When N_O (6-fold site) in 12R-Mn3CeBa4O12 (1 in 36) is calculated with r²SCAN (remark: not the ground state), the net spin magnetic moment per cell is 28 μ_B and the largest on-site spin moment is 2.478 μ_B.
We ran LDA on TlLaI [#164] and found that its volume per atom is 35.2 Å³ per atom.
When the (10-10) surface of ScPd4Ga2Al [R-3m] (6.3 Å film) is calculated with HSE06, the work function Φ is 3.90 eV.
When Bi5SbS4Te5 [Cm] is calculated with HSE06+D3(BJ), the computed VBM–CBM gap is 1.14 eV.
We ran LDA on Rb2HOBr [P21/m] and found that its computed minimum direct band gap is 3.144 eV.
We ran LDA on V_O^× in Zr4C2NO [#166] (32-atom cell) and found that its density of states within about 0.4 eV of the Fermi energy is 0.315 states/eV per atom.
When PtTiZr2S8 [#10] is calculated with r2SCAN+D3(BJ), the volume per atom is 20.8 Å³ per atom.
We ran MS-B86bl on Al4ZrHf [#216] and found that its density of states within about 0.4 eV of the Fermi energy is 0.359 states/eV per atom.
When a (001) slab of Cu6Au5Mn [#71] (17.8 Å film) is calculated with PBEsol, the density of states within about 0.2 eV of the Fermi energy is 0.378 states/eV per atom, the spin polarisation in the vicinity of the Fermi level is -20.46 % and the largest on-site spin moment is 3.774 μ_B.
We ran r²SCAN on Se_O (next to 2 Nb) in tetragonal NbKO3 (1 in 24) and found that its ΔE_sub is 5.45 eV.
We ran PBEsol+SOC on a (001) surface slab of AgHf (about 13 Å thick, with Ta for the outermost Hf) and found that its work function Φ is 4.61 eV.
When AlAg4Cu4 [#8] is calculated with r2SCAN+D3(BJ)-ATM+SOC, the density of states within about 0.4 eV of the Fermi energy is 0.295 states/eV per atom.
We ran MS-B86bl on a (10-10) slab of CrAg2O2 [#164] (7.6 Å film) and found that its computed VBM–CBM gap is 0.00 eV.
When Se substituting for Te (3-fold site) in Cr4VTe8 [P-3m1] (1 in 16) is calculated with r²SCAN, the unit-cell edge length a is 7.864 Å, the lattice constant c is 6.240 Å, the average distance from the dopant site to its 3 nearest neighbors is 2.527 Å and the ΔV_atom/V_atom is -0.854 %.
When a (010) slab of HNiOCl [#160] (8.1 Å film) is calculated with PBEsol, the surface energy is 0.43 J/m^2.
We ran r2SCAN+SOC on V_Nb^× in Al2Nb2Ti3C3 [#166] (40-atom cell) and found that its density of states within about 0.4 eV of the Fermi energy is 0.379 states/eV per atom.